Calculated properties

tetragonal PbTiO3 (P4mm), Nb substituting for Ti, under +2% of biaxial strain in the (001) plane, 1 in 8 / PBE+U (remark: doubtful) / total spin magnetic moment of the cell: 0.111 μB / largest local magnetic moment (spin contribution): 0.017 μB
Hf3SnO8 (Immm), neutral Hf vacancy (site 2 of 2), 24-atom cell / PBEsol (remark: doubtful: the cell isn't fully relaxed) / total spin magnetic moment of the cell: 1.956 μB / largest local magnetic moment (spin contribution): 0.534 μB
monoclinic ordered Cd0.4Zn0.6S (Cm, monoclinic), Tl substitutional on Cd (Tl_Cd) (site 1 of 2), substituted fraction x = 1/6 / AM05 (remark: doubtful: the moment doesn't fit the electron count, so bands are partly filled on this k-mesh) / total spin magnetic moment of the cell: 0.776 μB / largest local magnetic moment (spin contribution): 0.196 μB
hexagonal ordered In0.5Al0.5O (P63/mmc, hexagonal), neutral Al vacancy (V_Al), periodic cell with 32 atoms / PBE0 / total spin magnetic moment of the cell: 3 μB / largest local magnetic moment (spin contribution): 0.344 μB